an O vacancy near the interface of amorphous La2O3 on amorphous HfO2, 5.7 Å into the amorphous La2O3 from interface 1, at a site bonded to 4 La / HSE06 (remark: one site in one model; this method missed its lab check) / isotropic La-139 hyperfine coupling of the atom with the most spin (charge state -1) 285.2 MHz